Calculated properties

B on Si's site next to a vacancy of Si in diamond cubic Si (Fd-3m) (charge -1, spin 1, about C3v symmetry, nucleus: Si with 3 Si at 2.36 to 2.37 Å, with the most spin, mean of 3 alike) was studied in HSE06 (remark: the isotropic part lacks core polarization), where its principal ²⁹Si hyperfine value (smallest in size) equals -223 MHz, its principal ²⁹Si hyperfine value (middle in size) equals -224 MHz and its principal ²⁹Si hyperfine value (largest in size) equals -280 MHz.